MgLa3N (Pm-3m, No. 221) by r²SCAN -> elastic shear modulus 36 GPa, elastic modulus 89 GPa
BaDy2O4 (Pnma) by r2SCAN0 (remark: without LO-TO splitting) -> highest-frequency Γ mode without LO–TO splitting 596 1/cm